First-principles data

When a shorted capacitor of wurtzite Al0.67Sc0.33N (0001) between Ti-ended TiN(111) electrodes (8 cation planes thick, ordered alloy with zigzag chains of the rarer cation, rock-salt TiN strained to fit the film, abrupt single-domain model, with Sc in place of all the outermost cations at its top interface, polarized away from the top interface) is calculated with LDA on r²SCAN+rVV10 geometries (remark: not checked against measurements; the electrode is strained by up to 5.6%; carriers spilled into the film in r2SCAN+rVV10, so barriers and fields reflect a pinned band edge, not the interface), the top-interface n-type SBH change from its stoichiometric value is -1.12 eV.
We ran RPBE on r²SCAN+rVV10 geometries on a metal-ferroelectric-metal stack of (111)-oriented Pca2_1 Hf0.5Zr0.5O2 and Rh(111) electrodes at zero bias (6 cation planes thick, ordered alloy, fcc Rh strained to fit the film, abrupt single-domain model, polarization counted from cubic fluorite, with 1 O removed for each outermost cation at its top interface, polarized away from the top interface) (remark: not checked against measurements) and found that its top-interface n-type SBH change from its stoichiometric value is -0.37 eV.
We ran LDA on r²SCAN+rVV10 geometries on a shorted MIM capacitor with a wurtzite Al0.67Sc0.33N(0001) dielectric and Mo(110) electrodes (8 cation planes thick, ordered alloy with zigzag chains of the rarer cation, bcc Mo strained to fit the film, single domain, with In in place of all the outermost cations at its top interface, polarized toward the top interface) (remark: not checked against measurements; an interface reacted) and found that its top-interface n-type SBH change from its stoichiometric value is -0.30 eV.
We ran RPBE on r²SCAN+rVV10 geometries on a shorted capacitor of polar (Pca21) Hf0.5Zr0.5O2 (001) between Ti-ended TiN(111) electrodes (8 cation planes thick, ordered alloy, rock-salt TiN strained to fit the film, abrupt single-domain model, polarization counted from cubic fluorite, with Ta in place of all the outermost cations and 1/2 O added for each outermost cation at its top interface, polarized toward the top interface) (remark: not checked against measurements; the reference film became distorted at an interface) and found that its top-interface n-type SBH change from its stoichiometric value is 0.69 eV.
When a shorted FeCAP made of (001)-oriented Pca21 Hf0.5Zr0.5O2 and W(110) electrodes (8 cation planes thick, ordered alloy, bcc W strained to fit the film, abrupt single-domain model, polarization counted from cubic fluorite, with Ti in place of all the outermost cations at its top interface, polarized away from the top interface) is calculated with PBEsol on r²SCAN+rVV10 geometries (remark: not checked against measurements), the top-interface n-type SBH change from its stoichiometric value is 0.25 eV.